{"compound": "the reaction CH3CH(CH3)N* → CH3C(CH3)N* + H* on Ni(111)", "method": "rev-vdW-DF2", "remark": "not checked against measurements", "reaction energy (each species adsorbed separately) [eV]": -0.07}